DFT (r2SCAN) run on trigonal Bi1 Ge1 Li1 Se3 (P3m1) finished: formation energy per atom = -0.58 eV atom⁻¹
MS-B86bl run on Fe5Co2Sn (I4/mmm) (remark: doubtful: it includes the strain energy of another functional's geometry) finished: formation energy per atom = -0.05 eV atom⁻¹
PET-OMat-S (machine-learned potential) run on orthorhombic Al1 Co1 Nb1 Ti3 (Amm2) finished: lowest zone-centre optic mode frequency (negative when imaginary) = 70.72 cm-1
GLLB-SC run on orthorhombic ordered In0.5Al0.5N (Pca21) finished: electron band mass = 0.22 m_e
rVV10 run on triclinic C17H15NO4 (P1), -2% biaxial strain parallel to (001) (remark: doubtful) finished: harmonic mean of the directional hole effective masses = 6.186 m_e
evGW@r²SCAN run on monoclinic Br1 Pd1 S1 (C2/m) finished: calculated band gap E_g = 2.00 eV
DFT-PBEsol run on B20 PtAl finished: V/N = 14.4 A^3/atom
DFT-PBEsol run on tetragonal Al1 Cr2 Ru3 (P4/mmm) finished: a-axis lattice constant = 2.909 Å, c-axis length = 9.073 Å, density = 9.391 g/cm³, average nearest-neighbor distance = 2.535 Å
hybrid DFT (HSE06) run on orthorhombic Nb3 Pd4 Si4 (Immm) finished: formation energy per atom = -0.69 eV atom⁻¹
PET-MAD-S 1.6 (machine-learned potential) run on tetragonal Cs1 Na2 Nb1 O4 (I-42m) finished: V/N = 17.8 A^3/atom
r²SCAN+rVV10 run on trigonal C7 Si9 (P3m1), pressurized to 8 GPa finished: V/N = 10.5 A^3/atom
PBEsol+D3(BJ) run on trigonal Ga2 Mg2 O2 Se3 (P-3m1) finished: V/N = 17.7 A^3/atom